According to LDA, Sc₃BiTe₅Se (space group P2₁/m) (remark: doubtful: it includes the strain energy of another functional's geometry) has an E_f of -0.98 eV per atom.
According to PBEsol, ZrNb₃C₂P₂ (space group P3m1) has an E_f of -0.99 eV per atom.
At the TM level, CdAlF₅ (space group Immm) (remark: doubtful: it includes the strain energy of another functional's geometry) shows an E_f of -3.03 eV per atom.
At the PET-OMAD-S (machine-learned potential) level, InAl₃N₂Sb₂ (space group Cmm2) shows an E_f of -0.33 eV per atom.
At the rev-vdW-DF2 level, KH₂I (space group P2₁/m) shows an E_f of -0.84 eV per atom.
At the PET-OMat-S (machine-learned potential) level, In₂B₃N₃P₂ (space group I4̄m2) shows an E_f of -0.02 eV per atom.
According to PBEsol, V₂N (space group P4₂/mnm) has an E_f of -1.04 eV per atom. In the lab, V2N (P-31m) shows a formation enthalpy of -264.5 kJ/mol (298 K).
At the MACE-MPA-0 (machine-learned potential) level, FeCoIn (space group P6₃/mmc) shows an E_f of 0.24 eV per atom.
According to PBEsol, BaSrPb₂Se₄ (space group P2/m) has an E_f of -1.28 eV per atom.
At the HSE06 level, SrHgF₄ (space group Cmcm) shows an E_f of -2.67 eV per atom.
According to mBEEF, La2Ni4GeSb3 (space group P-4m2) has an E_f of -0.82 eV per atom.
According to AM05, ordered Sn₀.₆Si₀.₄ (space group Imma) has an E_f of 0.14 eV per atom.
At the r2SCAN level, PbSn₂MgS₄ (space group P2/m) shows an E_f of -0.71 eV per atom.
At the RPA@r2SCAN level, MgGeSe₂ (space group P4/mmm) shows an E_f of -0.79 eV per atom.
At the r2SCAN level, Co2Au2GaSb (space group P-6m2) (remark: doubtful: it includes the strain energy of another functional's geometry) shows an E_f of 0.27 eV per atom.
At the r2SCAN level, PtPdSn₄ (space group P4/mmm) shows an E_f of -0.39 eV per atom.